Simulation summary

| formula | method | remark | ΔE for moving the solute from its most stable bulk Cu site to the segregation site (negative = downhill) [eV] |
|---|---|---|---|
| migration of Bi along a Σ3 [1-10](111) symmetric tilt grain boundary in fcc-Cu | RPBE | the same calculation in r2SCAN missed its lab check | 0.03 |